When LiNi4O5 in I4/m, No. 87 is calculated with r²SCAN, the middle principal plasma frequency normalised by the highest is 0.14, the solar-weighted absorptance of a planar surface is 65 %, the T_vis (daylight, 10 nm thick film) is 69 %, the quasi-static Q_LSPR (−ε1/ε2) at 633 nm is 0.00, the reflectivity at 633 nm is 16 % and the mean interband contribution to Im ε between 800 and 2500 nm is 7.4.
We ran r²SCAN on eta-Ti3NiAl2N and found that its middle principal plasma frequency normalised by the highest is 1, its solar-weighted absorptance of a planar surface is 45 %, its T_vis (daylight, 10 nm thick film) is 30 %, its quasi-static Q_LSPR (−ε1/ε2) at 633 nm is 0.05, its reflectivity at 633 nm is 52 % and its reflectance difference between polarizations at 633 nm is 0 points.